{"formula": "SrF2(110) [Fm-3m]/BaTiO3(11-20) [R3m] junction", "xc": "r2SCAN+rVV10 with HSE06 band edges", "VBO (SrF2 − BaTiO3) [eV]": -3.01, "CBO (SrF2 − BaTiO3) [eV]": 2.39}